Simulation summary

Crystal & Space group & Case & Method & Result \\
\hline
trigonal PtLaSbO6 & P312 & -1.6% biaxial strain in the (0001) plane & r2SCAN meta-GGA & average volume per atom 13.8 Å^3/atom \\
trigonal Hf3C2N & P-3m1 & - & DFT (PBEsol) & elastic stiffness coefficient c33 503.9 GPa; elastic stiffness coefficient c44 209.0 GPa; Poisson's ratio (Voigt–Reuss–Hill average) 0.192; polycrystalline P-wave velocity 6.305 km/s; shear sound speed (polycrystalline) 3.895 km/s; Debye characteristic temperature from elastic data 558.8 K \\
monoclinic BiCdMgK3O6 & C2 & - & HSE06 hybrid DFT & ⟨d_NN⟩ (Cd site, 6-fold coordination) 2.342 Å \\
tetragonal Ag4PtPd4 & I4/mmm & -1% uniaxial strain along [001] & r2SCAN meta-GGA & strain averaged over the two transverse directions 0.443 % \\